Computed values

Crystal  System  Functional  Remark  Result
breakdown of CHCO already adsorbed on ruthenium (101̄1) into CH* and CO*  -  r2SCAN+rVV10//rev-vdW-DF2  not checked against measurements  ΔEr (each adsorbed species calculated separately) -1.23 eV
splitting of SiIN(CH₃)₂* into N(CH₃)₂* and SiI* on the tetragonal MoSi₂(112) surface with silicon as the outermost layer  -  optB88-vdW//rev-vdW-DF2  not checked against measurements; the surface itself rearranges  ΔEr (each adsorbed species calculated separately) 0.05 eV
bare (1̄11) surface of monoclinic HfO₂  etch step HCl(g) → Cl (on 1 Hf) + H (on 1 O) (HCl splitting its H-Cl bond, starting over Hf and O), cell area 1.31 nm²  rev-vdW-DF2//r2SCAN+rVV10  not checked against measurements  reaction energy relative to the separated reactants -1.88 eV
CH₃CH(CH₃)NC(CH₃)NC(CH₂)CH₃(ads) → CH₃CH(CH₃)NC(CH₃)NC(CH₂)CH₂(ads) + H(ads) on the Cu(111) surface  -  optB88-vdW//rev-vdW-DF2  not checked against measurements  ΔEr (each adsorbed species calculated separately) 0.40 eV
amorphous WO3 with 4.1 OH per nm² (a model of tungsten's native oxide)  reaction [C4H12NSi]H* + Hf(NMe2)4 → [C4H12NSi]Hf(NMe2)3* + HNMe2 (Hf(NMe2)4 = tetrakis(dimethylamido)hafnium) at a full inhibitor layer of bis(dimethylamino)dimethylsilane (bound by SiMe2(NMe2)2 + 2 H* → SiC4H13N* + C2H7N; 2.0 per nm²), 1.46 nm² cell  rev-vdW-DF2//r2SCAN+rVV10  not checked against measurements; one patch of a glass that a learned potential made; other bonds change too; the reference layer relaxed to a lower form  ΔE, separated reactants → adsorbed products -1.10 eV; overall energy change of reaction from isolated reactants to isolated products -0.16 eV
elementary step cyclo[CH(SiCl)CHCHCHCH]_ads → Cp_ads + SiCl_ads at the nickel/silicon-terminated NiSi(111) surface  -  rev-vdW-DF2  not checked against measurements  ΔEr (each adsorbed species calculated separately) -0.80 eV
*CHOH → *COH + *H on C54-TiSi₂(111) (Si-terminated)  -  optB88-vdW//rev-vdW-DF2  not checked against measurements  ΔEr (each adsorbed species calculated separately) 0.17 eV
elementary step Rh(CO)₄* → Rh(CO)₃* + CO* on Rh(111) at an O precoverage of 4.0 nm⁻²  A = 1.01 nm²  optB88-vdW//rev-vdW-DF2  this method puts whole depositions too far uphill; a ligand is bound by another atom than usual; the layer rearranges into a higher form than its reference, and a lower one may exist; the search may have missed a lower arrangement of the layer  ΔEr (each adsorbed species calculated separately) -0.43 eV